BiSb3Nb4O16 in P1, No. 1; r2SCAN meta-GGA; mean electronic relative permittivity: 5.361; long-wavelength refractive index (mean over directions): 2.315
ordered InP0.75Sb0.25 in P3m1, No. 156; MACE-MPA-0 (machine-learned potential); formation energy: -0.17 eV per atom
CoNi2Cu in P4/mmm, No. 123; HSE06 hybrid DFT; bulk modulus: 165 GPa
nickel phosphorus triselenide in C2/m, No. 12, biaxial ε∥ = +2.4%, (001) plane; rVV10 (remark: not the ground state); volume: 22.7 Å³ per atom
HfTiNi3W in R3m, No. 160; RPA@r2SCAN; energy of mixing from HfTiNi4 and HfTiW4 in the F-43m structure: 122.3 meV/atom
In4GaN2Sb3 in R3m, No. 160; PET-OMat-S (machine-learned potential); formation energy: 0.23 eV per atom
Ga7P3Bi2Sb2 in R3m; r2SCAN0+SOC; volume: 25.4 Å³ per atom
LaScIn2O6 in R-3, +0.8% uniaxial strain along [11-20]; DFT (PBEsol); lowest optical phonon at the zone centre (negative if imaginary): 104.1 cm⁻¹; mean electronic relative permittivity: 4.263; long-wavelength refractive index (mean over directions): 2.065
CdMg2Cu2 in I4/mmm, No. 139; DFT (PBEsol) (remark: doubtful); density of states within about 0.2 eV of the Fermi level: 0.322 states/eV per atom
KLiZrF6 in P312, No. 149; r2SCAN meta-GGA (remark: doubtful); hole mass (harmonic mean over directions): 7.518 m_e
CaSnS2 in P4/mmm, No. 123; DFT (PBEsol); volume: 23.1 Å³ per atom
MoVS2Se2 in P3m1, No. 156, at 4 GPa; optB86b-vdW; volume: 17.5 Å³ per atom